Formula	Symmetry	Case	Functional	Remark	Result
gaseous VOCl	-	name: chlorooxovanadium	G0W0@ωB97X-D3(BJ)//ωB97X-D3(BJ)	not checked against measurements	negative of the energy of occupied level 1 relative to vacuum, counted from the highest, degenerate levels grouped 9.4 eV; negative of the energy of occupied level 2 relative to vacuum, counted from the highest, degenerate levels grouped 11.5 eV; negative of the energy of occupied level 3 relative to vacuum, counted from the highest, degenerate levels grouped 11.5 eV; negative of the energy of occupied level 4 relative to vacuum, counted from the highest, degenerate levels grouped 11.5 eV; negative of the energy of occupied level 5 relative to vacuum, counted from the highest, degenerate levels grouped 11.9 eV; negative of the energy of occupied level 6 relative to vacuum, counted from the highest, degenerate levels grouped 12.9 eV
CH3CH(CH3)OH adsorbed on Rh(111) precovered with 1.3 hfac per nm²	-	1.57 nm² cell, hfac: hexafluoroacetylacetonate	optB88-vdW//rev-vdW-DF2	the same calculation in rev-vdW-DF2 missed its lab check on clean surfaces	energy of adsorption (negative = exothermic) -1.47 eV
inverse spinel Zn2SnO4	P4122, #91	H interstitial, with the pure elements as reservoirs	HSE06	a lower state may be missing; not checked against measurements	ΔH_f (E_F = E_VBM + E_g/2) -0.87 eV; most stable charge state with the Fermi level at midgap 1 e; formation energy at the VBM for charge state +1 -2.52 eV
oxidative addition reaction Pt(CH3)2(CO) + CH3CH2I → Pt(C2H5)(CH3)2I(CO) in the gas phase	-	-	transition-state theory with Eckart tunneling on CCSD(T)//ωB97X-D3(BJ)	the same calculation in ωB97M-V missed its lab check on rates; may be far slower at low pressure; backside and radical paths weren't searched; its basis overbinds saddles with such heavy atoms, so the barrier is probably too low	log₁₀ of the rate coefficient in cm³ molecule⁻¹ s⁻¹ at 100 °C in the high-pressure limit -19.0; log₁₀ of the rate coefficient in cm³ molecule⁻¹ s⁻¹ at 200 °C in the high-pressure limit -18.3; log₁₀ of the rate coefficient in cm³ molecule⁻¹ s⁻¹ at 300 °C in the high-pressure limit -17.8; log₁₀ of the rate coefficient in cm³ molecule⁻¹ s⁻¹ at 400 °C in the high-pressure limit -17.4
cleavage of the Si–Si bond in the Si cluster model Si(OH)3-SiF3 by HF in water	-	3 further explicit waters, etchant at 1 mol/L, associative path	ωB97M-V/C-PCM//B3LYP-D4	this method missed its lab check; in ωB97M-V/SMD it lies below a neighboring minimum, so is no barrier from that side	free energy of the H-transfer transition state TS3 relative to the isolated reactants at 25 °C -0.3 kJ/mol
adsorbate-free Ir(111)	-	band of the symmetric Ir-C stretch of CH2 bonded to two Ir (one mode per cell) at the reacting site after the step Me* → CH2* + H* (earlier: Me is adsorbed alone), 1.0 nm² cell	r²SCAN+rVV10	such values missed their lab check in r2SCAN+rVV10; other bonds also changed, which the equation doesn't show; the product may have lower forms	ω_harm 611 cm-1; harmonic frequency with H replaced by D 575 cm-1
Nb2O5 in the amorphous state	-	one H2O molecule, at one cell's bottleneck, in a ring of 5 Nb and 5 O atoms, centred 1.65 Å from the nearest atom of the undisturbed glass, closest contact H to O 2.17 Å	transition-state theory on r²SCAN+rVV10	not checked against measurements; a learned potential made the glass; bonds of the glass change; for the intact gas, which may also react with the glass; one of the path's saddles is unconfirmed, so the barrier may be too low; a lower path may be missing; uncertain by an order of magnitude or more; a real film may be far more permeable	common logarithm of that cell's permeation coefficient in mol/(m s Pa) for a dilute gas at 200 °C -21.0; common logarithm of that cell's permeation coefficient in mol/(m s Pa) for a dilute gas at 400 °C -19.4
a-InGaZnO (In:Ga:Zn = 1:3:6)	-	O atom (bonded to 2 Ga and 1 Zn; 2.96 Å from the defect) at an O vacancy with one H 3.7 Å away (charge -1; as H on metal; the missing O was bonded to 1 Ga and 3 Zn; the metals nearest to the vacant site are Ga at 1.3 Å, Ga at 1.7 Å, Zn at 2.3 Å, Zn at 3.3 Å and Zn at 3.4 Å)	LAK on r²SCAN geometries	such values missed their lab check; a learned potential made the glass; metals trap two of the electrons, and in HSE06 such forms are almost never as stable as charge +1; the sign means little, as η is near 1	¹⁷O NMR quadrupolar coupling parameter C_Q 3.00 MHz
a-InGaZnO (In:Ga:Zn = 1:2:1)	-	O atom (bonded to 1 In, 1 Ga and 1 Zn; 3.22 Å from the defect) at interstitial H (charge -1; as H on metal; nearest metals Ga at 1.6 Å, Ga at 2.7 Å, Zn at 2.7 Å, Zn at 3.0 Å and Zn at 3.3 Å)	r2SCAN	such values missed their lab check; a learned potential made the glass; usually not the lowest form at this charge; the sign means little, as η is near 1	¹⁷O NMR quadrupolar coupling parameter C_Q 5.21 MHz; EFG asymmetry parameter η 0.92
α-cristobalite SiO2(101) with a single-silanol density of 4.9 nm⁻²	-	band of the Si-O stretch of OH bonded to Hf and Si (mixed with the Hf-O stretch of O bonded to Hf and La; one mode per cell) at the reacting site after the step La-O-H* + HfCl4 → La-O-HfCl3* + HCl (earlier: LaCp3 binds at O-H and loses Cp as CpH, then H2O replaces the grafted group's Cp with OH, releasing CpH (twice)), 1.6 nm² cell	r²SCAN+rVV10	the product may have lower forms	average bond length for the stretching mode 1.675 angstrom; bond-projected interatomic force constant in Cartesian coordinates 19.0 eV/Å²; fraction of the band's vibrational character from the assigned motion 55 %
GaN	-	substitutional As impurity at the N site complexed with a substitutional As impurity at the N site, net spin 1 μB at charge +1 and 0 μB at charge 0	r2SCAN	such values missed their lab check	E_rel (q = +1, from the q = 0 geometry) 0.46 eV; Huang–Rhys factor in charge state +1, starting from the geometry of charge state 0 17; 1D effective phonon energy ħΩ, charge +1, +1/0 CCD 21 meV; E_rel (q = 0, from the q = +1 geometry) 0.55 eV; Huang–Rhys factor in charge state 0, starting from the geometry of charge state +1 19; 1D effective phonon energy ħΩ, charge 0, +1/0 CCD 23 meV
adsorbate-free W(110)	-	C atom (bonded to H and 2 C, and to W of the surface; one of 4 alike) of intact adsorbed MgCp2, coverage 0.88 per nm²	r²SCAN ΔSCF on r²SCAN+rVV10 geometries	its lab check passed, but had no case like this; partly dissociated, with a bond stretched by over 18%	C 1s BE (vs. E_F, one-point calibration to experiment) 283.76 eV
CaTiO3-based perovskite alloy with 2 Nd on the Ca sublattice and 2 Al on the Ti sublattice per 8 formula units	-	one quasi-random cell, stress-free, space group Pm	PBEsol	not checked against measurements	frequency of the lowest optical mode at Γ in the 40-atom cell without LO-TO splitting 49 cm-1; max. optical phonon freq. at Γ (40-atom cell, no NAC) 796 cm-1
the gas-phase dissociative ionization e⁻ + Te(OH)(OtBu) → Te(OH) + OtBu⁺ (rearranged) + 2 e⁻	-	-	B2GP-PLYP-D3(BJ)//ωB97X-D3(BJ)	not checked against measurements	reaction threshold energy from thermochemistry at 0 K 8.32 eV
Ge(100)-(2×1) with one SH and one H on each dimer (SH all on the same side of the row) and adsorbed O3	-	coverage 0.78 per nm², intact	r²SCAN+rVV10	at best metastable, as a reacted form is lower in r2SCAN+rVV10; a bond of the surface opens	Bader charge on the adsorbate (net, positive for electron loss) -1.34 e; VL shift upon adsorption 0.02 eV
rupture of the Si–N linkage of SiF3–NHSiF3 (a molecular model of silicon nitride) on reaction with the F⁻ ion in water	-	3 further explicit waters, etchant at 1 mol/L, associative path	ωB97M-V/C-PCM//B3LYP-D4	this method missed its lab check; ωB97M-V's Si-N barriers are far below those from measured etch rates	ΔG‡ at 25 °C (maximum rise in G from the reactants or any prior minimum) 57.7 kJ/mol; log10 of the reaction rate per bond in 1/s from the Eyring equation at 25 °C with 1 M etchant 2.7
AlN	-	substitutional Ag impurity at the Al site, charge +1, spin 3/2, about C3v symmetry	r²SCAN on HSE06 geometries	-	total spin population on the Ag atoms 0.58 electrons; total spin population on the Al atoms 0.04 electrons; total spin population on the N atoms 2.37 electrons
aqueous cleavage of the Si-Si bond of Si(OSiH3)2(SiH3)-SiH3 (a cluster model of silicon under its native oxide) by F⁻	-	3 further explicit waters, etchant at 1 mol/L, associative path	r²SCAN-D4/SMD//B3LYP-D4	this method missed its lab check; no saddle was found, so a constrained structure stands in for it; in ωB97M-V/SMD it lies below a neighboring minimum, so is no barrier from that side	first transition-state free energy referenced to the reactants at infinite separation (silicon–fluorine bond formation, 25 °C) 21.3 kJ/mol
C	Fd-3m, #227	substitutional S impurity complexed with a C vacancy, charge -1, spin 1/2, about D3d symmetry, nucleus: S with 6 C at 1.97 Å, part of the defect and with the most spin	DD-PBE0 on HSE06 geometries	the isotropic part lacks core polarization	isotropic ³³S hyperfine constant 1102 MHz; ³³S axial hyperfine coupling constant b (where A∥ = a + 2b) -2.31 MHz
amorphous Al2O3 film on amorphous InGaZn4O7	-	O atom (bonded to 3 Al at 1.72 to 1.88 Å and 1 Zn at 2.08 Å; 2.4 Å from the defect's centre; 2.0 Å into the amorphous Al2O3 from the interface) at an O vacancy (charge +2; 0.1 Å into the amorphous Al2O3 from the interface) in a stack	r²SCAN ΔSCF on HSE06 geometries	atoms' shifts narrowly missed their lab check; one small model of the interface; includes a wider rearrangement of the stack	O 1s chemical shift relative to the same atom in the absence of the defect 0.35 eV
initially bare tetragonal SrTiO3(001), TiO2-ended, after adsorbing 0.8 HCl per nm²	-	1.21 nm² cell	r²SCAN+rVV10	-	mean net atomic charge (Bader) of added Cl with 1 Ti neighbors -0.61 e; average Cl-Ti distance for added Cl with 1 bonded Ti neighbors 2.253 angstrom
H interstitial adjacent to the In-terminated InAs(001)/Al2O3 interface	-	7.1 Å into the InAs from interface 1, the upper cation-terminated (001) face of InAs against Al2O3, bonded to 1 As at charge +1, bonded to 1 In at charge -1	HSE06	one site in one model; its depth differs with its charge; this method missed its lab check	effective Hubbard correlation energy U of the defect at charge 0 -0.85 eV
rutile TiO2	-	substitutional Ga impurity at the Ti site complexed with the O vacancy, charge +2, spin 1/2, about C1 symmetry, nucleus: Ti with 6 O at 1.80 to 2.18 Å, 2.18 Å from the atom with the most spin	DD-PBE0 on HSE06 geometries	-	A_iso(⁴⁷Ti) 2.42 MHz; dipolar hyperfine constant T for ⁴⁷Ti (A∥ = a_iso + 2T) 0.14 MHz; ⁴⁷Ti quadrupolar coupling constant -19.3 MHz; atomic spin population (Voronoi partitioning) -0.014 electrons
cubic Y2O3	Ia-3, #206	substitutional Al impurity at the Y site complexed with a substitutional N impurity at the O site, charge 0, spin 1/2, on the Y site with 6 O at a mean 2.28 Å, about C1 symmetry, nucleus: Al with 3 O at 1.84 to 1.88 Å and 1 N at 1.95 Å, part of the defect, 1.95 Å from the atom with the most spin	DD-PBE0 on HSE06 geometries	the isotropic part lacks core polarization	isotropic component of the aluminum-27 hyperfine interaction -35.6 MHz; ²⁷Al anisotropic hyperfine constant b (A∥ = a + 2b) -0.69 MHz
cubic ZnS	-	substitutional Sc impurity at the Zn site, net spin 0 μB at charge +1 and 1 μB at charge 0	r2SCAN	-	configuration coordinate displacement ΔQ for the +1/0 transition 1.55 amu^½ Å; maximum atomic displacement between charge states +1 and 0 0.07 angstrom
reaction Ti(CH2)(CH3)Cp2* → Ti(CH3)Cp2* + CH2* on Si/Ti-terminated Ti5Si3(0001)	-	-	rev-vdW-DF2	the program warned about an electronic state; the barrier may be far too high, as the path may not begin at the reactant's lowest pose	Ti-C separation at the saddle point for the dissociating bond 3.02 angstrom; magnitude of the imaginary vibrational wavenumber at the saddle point, slab kept rigid 85 cm-1; net QTAIM charge on the adsorbate in the transition state -0.86 e; ZPE correction to the forward barrier 0.18 eV
reaction RuCp2* → Ru(Cp)* + (Cp)* on Ru(0001) precovered with 10.1 O per nm²	-	1.59 nm² cell	RPBE//rev-vdW-DF2	DFT didn't follow the whole path; the reactant is unbound in this method, so this means little	E_a from the adsorbed reactant 2.37 eV
bulk AlF3	R-3c	etch reaction AlF3(s) + 3 iPrOH(g) → Al(OiPr)3(g) + 3 HF(g)	rev-vdW-DF2//r²SCAN+rVV10	only r2SCAN+rVV10 has a lab check's verdict	ΔE_rxn per atom removed (overall reaction) 4.25 eV
the reaction CCCC(C)O* → CCCCC* + O* on Al/Cu-terminated θ-CuAl2(101)	-	-	harmonic transition-state theory on optB88-vdW//rev-vdW-DF2	the same calculation in rev-vdW-DF2 missed its lab check on barriers; the surface itself rearranges	log10 of the forward rate constant in s⁻¹ at 200 °C 5.5; log10 of the forward rate constant in s⁻¹ at 300 °C 6.9; log10 of the forward rate constant in s⁻¹ at 400 °C 7.9; lg(k_rev/s⁻¹) at 300 °C, site-normalised, unit coverages -3.9
amorphous HfO2 with 6.7 OH per nm²	-	C atom (in C2H5Zn; bonded to 2 H, C and Zn) of the adsorbed product of the step O-H* + ZnEt2 → O-ZnEt* + C2H6, coverage 0.84 per nm²	HSE06 ΔSCF on r²SCAN+rVV10 geometries	not checked against measurements; one small patch, and a learned potential made the glass; the product may have lower forms	C 1s chemical shift relative to C bonded to 2 H, C and Zn in gas-phase Zn(C2H5)2 -1.09 eV
gaseous Ni(OH)2	-	-	ωB97X-D3(BJ)	-	magnitude of the dipole moment 0.00 D
free-standing monolayer 1H-MoS2 with a hole of one ring (three Mo and three S columns)	-	in a periodic sheet of 72 atoms	r²SCAN+rVV10	-	magnetic moment from the integrated net spin density 0.00 Bohr magnetons; radius of the widest straight channel through the sheet (to the nuclei) 3.45 Å; largest displacement of an atom as the defect relaxes 0.22 Å